{"formula": "Ba-Au-Zn compound Ba₂Au₂Zn", "sg": "C2/m, #12", "case": "(001)-plane biaxial strain: -0.8%", "xc": "r2SCAN", "atomic volume [A^3/atom]": 30}
{"formula": "tantalum indium telluride Ta₃In₂Te₆", "sg": "R32, #155", "xc": "PBEsol", "calculated electronic band gap [eV]": 0.0}